Calculated properties

Formula, Symmetry, Case, Method, Remark, Result
hydroxylated (111) surface of bixbyite-type In₂O₃ with a bridging OH coverage of 3.4 nm⁻², -, "N atom (in C6H18N3Sn; bonded to 2 C and Sn) of the adsorbed product of the step O-H* + Sn(NMe2)4 → O-Sn(NMe2)3* + HNMe2, surface coverage 0.56 nm⁻²", HSE06 ΔSCF on r2SCAN+rVV10 geometries, not checked against measurements; the product may have lower forms, N 1s core-electron binding energy shift (ΔCEBE) relative to N attached to 2 C and one Sn in gaseous Sn(N(CH3)2)4 -0.49 eV
bare GaN(10-10), -, "O atom (bonded to C) of intact adsorbed CO, coverage 1.01 per nm²", PBEsol ΔSCF on r2SCAN+rVV10 geometries, "its lab check passed, but had no case like this", "O 1s BE (vs. E_vac of the adsorbate-free surface, one-point calibration to experiment) 536.09 eV"
amorphous In-Zn oxide (In:Zn = 5:1), -, "O atom (bonded to 4 In; 3.76 Å from the defect) at interstitial H (charge +1; as a hydroxyl; nearest metals Zn at 2.5 Å, In at 2.6 Å, In at 2.7 Å, In at 2.9 Å and In at 3.1 Å)", HSE06 on r2SCAN geometries, such values missed their lab check; a learned potential made the glass, ¹⁷O QCC (C_Q) -2.38 MHz
monoclinic HfO2, P21/c, "Sc on Hf's site next to interstitial H, charge -1, spin 1/2, about C1 symmetry, nucleus: O with 4 Hf at 2.11 to 2.28 Å, 2.19 Å from the atom with the most spin", HSE06, this charge is never the stable one, principal component of A(¹⁷O) with the smallest absolute value -1.54 MHz; intermediate-magnitude principal value of the ¹⁷O hyperfine tensor -2.18 MHz; oxygen-17 hyperfine interaction tensor eigenvalue farthest from zero -24.7 MHz; core spin-polarisation contribution to A_iso(¹⁷O) 5.07 MHz
α-quartz SiO2, P3221, "Al on Si's site next to interstitial Li, charge +1, spin 1/2, about C1 symmetry, nucleus: O with 2 Si at 1.59 to 1.64 Å, 2.58 Å from the atom with the most spin", r2SCAN on HSE06 geometries, "HSE06, which gave the structure, may spread the hole too far", ¹⁷O NQCC -4.85 MHz; ∫(ρ↑ − ρ↓) dV over the atom's Voronoi cell 0.054 electrons
Ir(acac)(CO)2 adsorbed on Ir(111) precovered with 5.6 NH per nm², -, "1.61 nm² cell, acac: acetylacetonate", optB88-vdW//rev-vdW-DF2, the same calculation in rev-vdW-DF2 missed its lab check on clean surfaces; the layer has a lower arrangement that the search missed; the search may have missed a lower arrangement of the layer, adsorption energy (negative values indicate binding) -2.46 eV
the reaction TiCpCl3(g) + 7 SiH2I2(g) → TiSi2(s) + 7/2 SiI4(g) + 3/2 SiCl2(g) + 5/2 C2H2(g) + 7 H2(g), -, -, rev-vdW-DF2, "this method missed its lab check, putting depositions too far uphill", "ΔE_rxn (electronic) 7.76 eV; ΔG_rxn (200 °C, each gas at 1 bar) 3.71 eV; ΔG_rxn (300 °C, each gas at 1 bar) 2.98 eV; ΔG_rxn (400 °C, each gas at 1 bar) 2.23 eV"
H-covered Ge(001)-2×1, -, "reaction GaCH3(g) + H* → GaH(CH3)* (insertion in a surface bond) at a surface Ge atom, 2.56 nm² cell", r2SCAN+rVV10, not checked against measurements, "pre-reaction adsorption energy, negative when bound -0.60 eV; product energy referenced to the separated reactants -1.52 eV"
Pca2_1 ZrO₂ (010) slab in vacuum (6 cation layers), -, "c-polar, 2×1 surface cell (54 Å²), clean faces, 1 Al_Zr + 1 H_i, both at the second cation layer", r2SCAN on r2SCAN+rVV10 geometries, not checked against measurements, "solution energy (corundum and H₂O consumed, monoclinic ZrO₂ formed) -0.384 eV per Al; E_vac offset change vs. undoped film (dopant-side face − far face) -0.17 eV"
reaction Ni(tmeda)(C2H5)Cl* → Ni(tmeda)Cl* + C2H5* on Ni(111), -, tmeda: tetramethylethylenediamine, rev-vdW-DF2, this method puts whole depositions too far uphill, reaction energy with each species adsorbed separately -0.74 eV
gaseous GaHMeCl, -, name: chlorohydrido(methyl)gallium, binary-encounter-Bethe (BEB) theory on G0W0 levels//ωB97X-D3(BJ), not checked against measurements, total electron-impact ionization cross section at 100 eV 9.71 Å²; total electron-impact ionization cross section at 200 eV 7.78 Å²; total electron-impact ionization cross section at 500 eV 4.74 Å²; total electron-impact ionization cross section at 1000 eV 2.96 Å²
hexagonal VN, P6̄m2, niobium interstitial, optB86b-vdW on r2SCAN geometries, not checked against measurements; it pushes an atom of V off its site, "dissolution energy of Nb, referenced to bulk Nb 9.62 eV"
amorphous SrTiO3, -, "reaction Ti-O + H2 → Ti-H + H-O of one molecule with one Ti-O bond, at one 1.74 Å bond picked as typical, with the attacked Ti bonded to 5 O, and the leaving O to 1 Ti and 3 Sr at angles of 111°, 127° and 142° to the bond, with the molecule beside it, before it reacts", r2SCAN+rVV10, a learned potential made the glass; other bonds change too, interatomic distance from the attacked Ti center to the leaving-group O 1.75 Å; separation between the Ti under attack and the incoming molecule's attacking H 3.14 Å; distance between the molecule's attacking and transferred hydrogen atoms 0.76 Å; r(leaving O···transferred H) 2.17 Å
aqueous [Ba(C3H3O4)(H2O)8]⁺, -, "capped square antiprismatic, singlet, ligand bound by 1 carboxyl O, protonated at carboxyl O; ligand, in any protonation state: malonate", B3LYP-D4/C-PCM with no outer waters, -, O–H distance for the bond involving the most positive hydrogen atom 0.970 Å; vibrational ZPE 660.6 kJ/mol; CN of Ba 9
amorphous indium-zinc oxide (1:5 In:Zn), -, "Zn atom (bonded to 4 O; 3.59 Å from the defect) at an O vacancy (charge 0; the missing O was bonded to 2 In and 2 Zn; nearest metals In at 1.7 Å, Zn at 1.9 Å, Zn at 2.1 Å, In at 2.9 Å and Zn at 3.2 Å)", LAK on r2SCAN geometries, "such values missed their lab check; a learned potential made the glass; it may ionize in a larger cell; the sign means little, as η is near 1", nuclear quadrupole coupling constant C_Q of ⁶⁷Zn -8.5 MHz
monoclinic Ga₂O₃, -, "potassium replacing gallium, charge -1, spin 1/2, on the Ga site with 6 O at a mean 2.00 Å, about C1 symmetry, nucleus: Ga with 4 O at 1.83 to 1.85 Å, 2.91 Å from the atom with the most spin", PBEsol on HSE06 geometries, this charge is never the stable one; the isotropic part lacks core polarization, ⁶⁹Ga isotropic hyperfine coupling -19.8 MHz; ⁶⁹Ga anisotropic hyperfine parameter b (A∥ = a + 2b) 0.52 MHz